First-principles data

| formula | space group | case | functional | remark | lowest Γ-point phonon frequency excluding acoustic modes (imaginary reported as negative) [cm⁻¹] |
|---|---|---|---|---|---|
| orthorhombic PbCd2SnS4 | No. 47 | - | PET-MAD-S 1.6 (machine-learned potential) | - | -57.82 |
| Pd2CuGa | P4/mmm | +0.8% biaxial strain in the (001) plane | PET-OMat-S (machine-learned potential) | - | 102.5 |
| tetragonal NbW4Mo5 | No. 123 | - | PET-OMat-S (machine-learned potential) | - | 56.15 |
| tetragonal YRuIn5 | No. 123 | - | PET-OMat-S (machine-learned potential) | - | 65.52 |
| Ga4Bi2SeS | I-4m2 | - | SevenNet-0 (machine-learned potential) | - | -132.7 |
| Ca2ScBiSn2O9 | Cmmm | - | MACE-MPA-0 (machine-learned potential) | - | -198.6 |
| Mn2Ti3GaS8 | R-3m | - | MACE-MPA-0 (machine-learned potential) | not the ground state | 51.68 |
| rhombohedral Hg7Se5Te2 | No. 160 | - | MACE-MPA-0 (machine-learned potential) | - | 14.51 |
| monoclinic CuFe2Se4 | No. 12 | - | PET-OMat-S (machine-learned potential) | - | 60.13 |
| tetragonal Li4UO5 | No. 87 | - | DFT-HSE06 | - | 159.1 |
| trigonal Zn2SnPbW2O12 | No. 147 | - | PET-MAD-S 1.6 (machine-learned potential) | - | 61.57 |
| rhombohedral MgPb2Sn2Te5 | No. 160 | - | PET-OMAD-S (machine-learned potential) | - | 33.92 |
| tetragonal NaBaOH | No. 129 | - | MACE-MPA-0 (machine-learned potential) | - | -48.10 |
| orthorhombic RuW3Ni2Ag2Al8 | No. 69 | - | DFT-PBEsol | - | 72.07 |
| MnIr2Ge | Fm-3m | - | PET-OMat-S (machine-learned potential) | - | 105.0 |
| orthorhombic AgCuS | No. 63 | (001) in-plane biaxial strain of -2% | DFT-PBEsol | - | 34.95 |
| rhombohedral SrZnC2O6 | No. 148 | - | MACE-MPA-0 (machine-learned potential) | - | 88.09 |
| monoclinic Zn2Si2P3Bi | No. 5 | - | PET-OMat-S (machine-learned potential) | - | 73.32 |
| orthorhombic VPb2 | No. 70 | - | SevenNet-l3i5 (machine-learned potential) | - | 41.51 |
| cubic Cr3Au | No. 223 | - | DFT-PBEsol | - | 68.21 |
| Al5GaP5As | Pmm2 | - | GFN1-xTB (tight binding) | - | 62.05 |
| C22H4F8O2 | P-1 | at 6 GPa | r2SCAN+D3(BJ) | - | 61.35 |
| YAG (Y3Al5O12) | Ia-3d | - | SevenNet-0 (machine-learned potential) | - | 109.9 |
| tetragonal Ta3Cu2 | No. 139 | - | MACE-MPA-0 (machine-learned potential) | - | 79.86 |